Calculated properties

When a nitrogen-for-oxygen substitution (N_O) in alpha-quartz SiO2 is calculated with HSE06 (remark: shallow levels aren't counted), the maximum stable charge is 1 e and the q_min (most negative stable charge) is -1 e.

When C on N's site next to C on Si's site in β-Si3N4 (space group P63/m) is calculated with HSE06 (remark: shallow levels aren't counted), the maximum stable charge is 3 e and the q_min (most negative stable charge) is -3 e.